r²SCAN+rVV10 with HSE06 band edges gives a cubic PbS(100)/cubic SrZrO3(100) heterostructure a VBO (PbS relative to SrZrO3) of 1.99 eV and a CBO (PbS relative to SrZrO3) of -2.41 eV.